First-principles data

Q: What does ωB97X-D3(BJ) give for the reactant complex of the gas-phase ligand exchange Ta((CH3)3CN)(N(CH3)2)3 + AlH3 → TaH((CH3)3CN)(N(CH3)2)2 + AlH2(N(CH3)2) (total electron spin 0)?
A: The r_Al–N (bond formed during the reaction) is 3.74 angstrom and the Mayer bond index of the Al-N bond that the reaction creates is 0.00.

Task: estimate the ωB97X-D3(BJ) result for the product complex of the gas-phase ligand exchange Nb((CH3)3CN)(N(CH3)2)3 + Al(CH3)3 → Nb((CH3)3CN)(N(CH3)2)2(CH3) + Al(N(CH3)2)(CH3)2 (singlet).
Answer: r_Al–N (bond formed during the reaction) 1.92 angstrom and Mayer bond index of the Al-N bond that the reaction creates 0.60

Q: What does ωB97X-D3(BJ) give for the gas-phase ligand exchange Al(CH3CH(CH3)O)(CH3)2 + SiH3N(CH3)2 → Al(CH3CH(CH3)O)(N(CH3)2)(CH3) + SiH3CH3?
A: The newly formed Al–N bond distance in product 1 is 1.77 angstrom, the Mayer bond order (MBO) of the newly formed Al–N bond in the first product is 1.15, the Hirshfeld partial charge on the Al atom of the first product is 0.60 e, the newly formed Si–C bond distance in product 2 is 1.87 angstrom, the Mayer bond index for the Si-C bond formed in the second product is 1.10 and the Hirshfeld partial charge q(Si) in the second product is 0.31 e.

Q: What does ωB97X-D3(BJ) give for the reactant complex of the gas-phase ligand exchange Cu(iPr-amd) + AlH(CH3)2 → CuH + Al(iPr-amd)(CH3)2 (singlet; iPr-amd: N,N'-diisopropylacetamidinate)?
A: The r_Al–N (bond formed during the reaction) is 1.96 angstrom and the Mayer bond index of the Al-N bond that the reaction creates is 0.65.

Task: estimate the B3LYP-D4/C-PCM result for the first transition state for Al–N bond cleavage in Al(OH)$_{2}$(H$_{2}$O)-NHAl(OH)$_{2}$(H$_{2}$O) (AlN cluster model) by H$_{3}$PO$_{4}$ in water (3 further explicit waters, etchant at 1 mol/L, a path on which the metal first binds the new group; at this point: Al-O forms).
Answer: Al-N bond distance (bond to the leaving group) 1.909 angstrom, abs(ν$_{imag}$) 86 cm-1, bond-forming Al–O distance 2.667 angstrom and angle between the forming bond and the leaving-group bond 75 °

Q: What does ωB97X-D3(BJ) give for the product complex of the gas-phase ligand exchange Al(N(CH3)2)3 + AlH3 → AlH(N(CH3)2)2 + AlH2(N(CH3)2) (singlet)?
A: The interatomic distance R(Al-N) for the bond cleaved during the reaction is 1.97 angstrom, the aluminum-nitrogen bond order from Mayer analysis for the bond that the reaction breaks is 0.64, the interatomic distance R(Al-H) for the bond cleaved during the reaction is 3.96 angstrom, the aluminum-hydrogen bond order from Mayer analysis for the bond that the reaction breaks is 0.00, the r_Al–H (bond formed during the reaction) is 1.59 angstrom and the Mayer bond index of the Al-H bond that the reaction creates is 0.99.

Task: estimate the B3LYP-D4/C-PCM result for the transition state in the aqueous cleavage of the Al-N bond of [Al(OH)3-NH2]⁻ (a cluster model of AlN in an alkali) by OH⁻ (3 further explicit waters, etchant at 1 mol/L, hydrolysis; at this point: Al-N breaks) (remark: continuum solvation is poor at so high a charge).
Answer: Al-N bond distance (bond to the leaving group) 2.693 angstrom and abs(ν$_{imag}$) 116 cm-1

Q: What does PBE0-D3(BJ) give for gaseous Al(NMe2)2(OH)?
A: The d(Al-N), centre to ligand is 1.768 angstrom, the d(Al-O), centre to ligand is 1.701 angstrom, the q(Al) of the central atom, IAO is 1.31 e and the Bader charge of the central Al atom is 2.46 e.

Q: What does ωB97X-D3(BJ) give for the product complex of the gas-phase ligand exchange Sc(N(CH3)2)3 + AlH3 → ScH(N(CH3)2)2 + AlH2(N(CH3)2) (total electron spin 0)?
A: The r_Al–N (bond formed during the reaction) is 1.94 angstrom and the Mayer bond index of the Al-N bond that the reaction creates is 0.64.

Task: estimate the ωB97X-D3(BJ) result for the homogeneous gas-phase protolytic reaction between Al(CH$_{3}$)$_{2}$Cl and N$_{2}$H$_{4}$ producing Al(NH$_{2}$NH)(CH$_{3}$)$_{2}$ and HCl.
Answer: newly formed Al–N bond distance in product 1 1.84 angstrom, Mayer bond order (MBO) of the newly formed Al–N bond in the first product 1.37, Hirshfeld partial charge on the Al atom of the first product 0.52 e, newly formed H–Cl bond distance in product 2 1.28 angstrom and Mayer bond index for the H-Cl bond formed in the second product 0.99

Q: What does r2SCAN meta-GGA give for the Al-N pair (Al on Mo's site and interstitial N) in molybdenum (Mo) (No. 229) (supercell size: 108 sites)?
A: The Al–N distance in the lowest-energy configuration found is 1.83 angstrom.

Q: What does ωB97X-D3(BJ) give for the reactant complex of the gas-phase ligand exchange Ti(N(CH3)2)4 + AlCl3 → Ti(N(CH3)2)3Cl + Al(N(CH3)2)Cl2 (singlet)?
A: The r_Al–N (bond formed during the reaction) is 1.92 angstrom and the Mayer bond index of the Al-N bond that the reaction creates is 0.65.

Task: estimate the B3LYP-D4/C-PCM result for the intermediate in the aqueous cleavage of the Al-N bond of Al(OH)2(H2O)-NHAl(OH)2(H2O) (a cluster model of AlN) by acetic acid (3 further explicit waters, etchant at 1 mol/L, a path on which the metal first binds the new group; at this point: with the bond whole and a new group other than water on the metal).
Answer: Al-N bond distance (bond to the leaving group) 1.927 angstrom

Q: What does ωB97X-D3(BJ) give for the transition state of the gas-phase ligand exchange Cu(iPr-amd) + Al(CH3)3 → Cu(CH3) + Al(iPr-amd)(CH3)2 (singlet path, step 2 of 2; iPr-amd: N,N'-diisopropylacetamidinate)?
A: The r_Al–N (bond formed during the reaction) is 1.91 angstrom and the Mayer bond index of the Al-N bond that the reaction creates is 1.04.

Task: estimate the ωB97X-D3(BJ) result for an intermediate of the gas-phase ligand exchange Nb(N(CH3)2)5 + AlH3 → NbH(N(CH3)2)4 + AlH2(N(CH3)2) (singlet, both breaking and forming bonds present).
Answer: r_Al–N (bond formed during the reaction) 1.92 angstrom and Mayer bond index of the Al-N bond that the reaction creates 0.67